{"compound": "Hf₂Ti₃N₄", "space_group": "No. 164", "system": "Ti-site Mn (Mn(Ti)) (3-fold site), 1 in every 12 substituted", "method": "r2SCAN meta-GGA", "energy of substitution [eV]": 1.48}
{"compound": "MgZrSb(100) slab", "space_group": "No. 129", "system": "10.8 Å thin film", "method": "GGA-PBEsol", "density of electronic states g(E) within roughly 0.2 eV on either side of the Fermi level [states/eV per atom]": 0.507}